Crystal & Space group & System & Theory & Compression modulus [GPa] \\
\hline
Si3P4 & P-43m & lattice parameters set to Si3As4 values & DFT-r2SCAN & 44 \\